Simulation summary

Formula; Space group; System; Theory; Result
Sr2(SeO4)F2; C2/c; holes; r2SCAN + SOC; "thermoelectric power (TEP) at 900 K with doping of 1e+18 per cubic centimetre 759 uV/K; thermoelectric power (TEP) at 900 K with doping of 1e+19 per cubic centimetre 561 uV/K; thermoelectric power (TEP) at 900 K with doping of 1e+20 per cubic centimetre 362 uV/K; thermoelectric power (TEP) at 900 K with doping of 1e+21 per cubic centimetre 164 uV/K"
Bi₆TiO₈(PO₄)₂; C2; hole carriers; HSE06 + SOC; "thermoelectric power (TEP) at 900 K with doping of 1e+18 per cubic centimetre 831 uV/K; thermoelectric power (TEP) at 900 K with doping of 1e+19 per cubic centimetre 632 uV/K; thermoelectric power (TEP) at 900 K with doping of 1e+20 per cubic centimetre 434 uV/K; thermoelectric power (TEP) at 900 K with doping of 1e+21 per cubic centimetre 236 uV/K"
Ba8Bi4OF2; I4/mmm; electrons; HSE06 + SOC; "thermoelectric power (TEP) at 900 K with doping of 1e+18 per cubic centimetre 50 uV/K; thermoelectric power (TEP) at 900 K with doping of 1e+19 per cubic centimetre -205 uV/K; thermoelectric power (TEP) at 900 K with doping of 1e+20 per cubic centimetre -172 uV/K"
SBN50; P4/mmm; free carriers (electrons); HSE06 + SOC; "thermoelectric power (TEP) at 900 K with doping of 1e+18 per cubic centimetre -709 uV/K; thermoelectric power (TEP) at 900 K with doping of 1e+19 per cubic centimetre -511 uV/K; thermoelectric power (TEP) at 900 K with doping of 1e+20 per cubic centimetre -316 uV/K; thermoelectric power (TEP) at 900 K with doping of 1e+21 per cubic centimetre -137 uV/K"